- MgCdZn4Se6 (P3m1, trigonal), -2.25% uniaxial strain along [1-100], other dimensions held: DFT-PBEsol conduction-band effective mass 0.10 mₑ